First-principles data

We ran LDA on triclinic Tl₆SeI₅ (No. 1) (dopant pair: middle) (remark: doubtful: it includes the strain energy of another functional's geometry) and found that its interaction energy of the pair (negative for attraction) is -0.475 eV.
When triclinic YTh₃P₇Cl (No. 1) (dopants close together) is calculated with r²SCAN, the interaction energy of the pair (negative for attraction) is 0.637 eV.
When Si6CN7 (P1) (close pair) is calculated with PW91 (remark: doubtful: it includes the strain energy of another functional's geometry), the interaction energy of the pair (negative for attraction) is -0.253 eV.
We ran LDA on monoclinic B₂Si₁₃Sn₁₅ (No. 8) (dopants close together) (remark: doubtful: it includes the strain energy of another functional's geometry) and found that its interaction energy of the pair (negative for attraction) is 0.282 eV.
We ran GGA-PBE on Li8BC7 (C2/m) (far pair) (remark: doubtful: it includes the strain energy of another functional's geometry) and found that its interaction energy of the pair (negative for attraction) is -0.012 eV.
We ran PET-OMat-S (machine-learned potential) on Ru7Au (Pmm2) (far pair) and found that its interaction energy of the pair (negative for attraction) is 0.315 eV.
When Na8CdSb3 (Cm) (close pair) is calculated with GGA-PBEsol (remark: doubtful), the interaction energy of the pair (negative for attraction) is -0.273 eV.
We ran GGA-PBEsol on trigonal InGe₁₄Si₃ (No. 157) (dopant pair: middle) (remark: doubtful: the cell, or its vacuum, may be too small for this result) and found that its interaction energy of the pair (negative for attraction) is -0.044 eV.
When Y2Sc2Si2O9F (P1) (middle pair) is calculated with revPBE (remark: doubtful: it includes the strain energy of another functional's geometry), the interaction energy of the pair (negative for attraction) is 0.206 eV.
We ran GGA-PBE on rhombohedral Ga₅AlSiAs₅ (No. 146) (well-separated dopants) and found that its interaction energy of the pair (negative for attraction) is 0.027 eV.
When monoclinic Mg₆Zn₆S₅ClSe₆ (No. 8) (well-separated dopants) is calculated with CHGNet 0.3.0+D3(BJ) (machine-learned potential), the interaction energy of the pair (negative for attraction) is -0.326 eV.
We ran AM05 on monoclinic Ca₆Cu₃Al₁₉Sn₂ (No. 3) (well-separated dopants) (remark: doubtful: it includes the strain energy of another functional's geometry) and found that its interaction energy of the pair (negative for attraction) is 0.321 eV.
When Mg4Ge4SN7 (P1) (far pair) is calculated with PET-OMAD-S (machine-learned potential), the interaction energy of the pair (negative for attraction) is 0.923 eV.
We ran LDA on monoclinic Ga₁₅Ge₂As₁₀Sb₃ (No. 8) (dopants close together) (remark: doubtful) and found that its interaction energy of the pair (negative for attraction) is 0.124 eV.
We ran PET-MAD-S 1.6 (machine-learned potential) on triclinic Mg₁₆In₂Al₃Sn₃ (No. 1) (dopant pair: middle) (remark: doubtful: the cells may differ in a second way, such as a distortion that only some of them made, so their differences needn't come from the stated change) and found that its interaction energy of the pair (negative for attraction) is 0.005 eV.
When In2Si25C27 (Imm2) (close pair) is calculated with r²SCAN, the interaction energy of the pair (negative for attraction) is -0.365 eV.
We ran WC on triclinic BiSi₁₅ (No. 1) (dopant pair: middle) (remark: doubtful: it includes the strain energy of another functional's geometry) and found that its interaction energy of the pair (negative for attraction) is 0.312 eV.
When Th4Al7Zn (C2221) (middle pair) is calculated with r²SCAN+SOC (remark: doubtful: it includes the strain energy of another functional's geometry), the interaction energy of the pair (negative for attraction) is 0.008 eV.
When monoclinic Ga₈As₇S (No. 8) (dopants close together) is calculated with GGA-PBEsol (remark: doubtful), the interaction energy of the pair (negative for attraction) is -0.023 eV.
When monoclinic Si₅PC₂ (No. 8) (dopants close together) is calculated with AM05 (remark: doubtful: it includes the strain energy of another functional's geometry), the interaction energy of the pair (negative for attraction) is -0.930 eV.
When rhombohedral Li₇ZnSi₄ (No. 166) (well-separated dopants) is calculated with r²SCAN (remark: doubtful), the interaction energy of the pair (negative for attraction) is 0.089 eV.